crystal, symmetry, functional, formation energy [eV per atom]
Li4Tl3Pb, Im-3m, r2SCAN, -0.27